Computed values

| Crystal | Symmetry | System | Theory | Average outward movement of the atoms coordinating the defect site [Å] | Largest displacement of a host atom [Å] |
|---|---|---|---|---|---|
| Cs2UO2Cl4 | C2/m, #12 | neutral Cl vacancy defect, 36-atom simulation cell | GGA-PBEsol | 0.214 | 0.412 |
| Y2Sc2O | P4/mmm, #123 | neutral Sc vacancy defect (14-fold site), 30-atom simulation cell | r²SCAN | 0.177 | 0.177 |
| In2Ga3P5 | C2 | neutral Ga-on-In antisite, 30-atom cell | r²SCAN | -0.141 | 0.145 |
| ordered Al2Ge0.5Si0.5O5 | Amm2, #38 | neutral O vacancy defect (site 2 of 6), 48-atom simulation cell | r²SCAN | -0.070 | 0.101 |
| Y2Ir4Ge3Si | P-4m2 | neutral Ir vacancy (site 1 of 3), 30-atom cell | r²SCAN | -0.138 | 0.147 |
| SrPb2SnTe4 | P4/mmm | neutral Sr vacancy, 32-atom cell | r²SCAN | 0.032 | 0.178 |
| Sr2Cu3NiAs4 | P-4m2, #115 | neutral antisite Ni on the Cu sublattice (4-fold site), 30-atom simulation cell | r²SCAN | -0.065 | 0.066 |
| Gd3AlO6 | Cmc21 | neutral Gd vacancy (site 2 of 2), 40-atom cell | GGA-PBEsol | 0.188 | 0.235 |
| Sr2CaPd3Sb4 | P-4m2, #115 | neutral Sb vacancy defect (site 2 of 3), 30-atom simulation cell | r²SCAN | 0.080 | 0.164 |
| Mg3Cd4S6Se | Cm, #8 | neutral antisite Cd on the Mg sublattice (site 2 of 3), 28-atom simulation cell | r²SCAN | 0.082 | 0.091 |
| SrMoNiP2 | I-4m2, #119 | neutral Ni vacancy defect, 25-atom simulation cell | r²SCAN | 0.118 | 0.121 |
| CuH3NCl | I213, #199 | neutral Cl vacancy defect, 48-atom simulation cell | r²SCAN | -0.163 | 0.248 |